{"formula": "SnGe₄Si", "sg": "I4̄m2", "xc": "LDA", "remark": "doubtful: it includes the strain energy of another functional's geometry", "formation energy [eV/atom]": 0.1}
{"formula": "Ta₂MoGa", "sg": "P4/mmm", "xc": "r²SCAN", "formation energy [eV/atom]": -0.2}